DFT results

DFT-r2SCAN run on Na on W's site in amorphous W64B20N16, mean over sites (remark: not checked against measurements; a learned potential made the glass; only 2 sites gave a value; sites were chosen for an easy hop of the host's atom) finished: E_bind to an adjacent W vacancy (> 0 for attraction) = 0.77 eV
PBEsol on r²SCAN geometries run on substitutional potassium on an tungsten site in a-W2C, average over sites (remark: not checked against measurements; a learned potential made the glass; some hops differ from the host atom's; only 1 site gave a value; sites were chosen for an easy hop of the host's atom) finished: E_bind to an adjacent W vacancy (> 0 for attraction) = 1.01 eV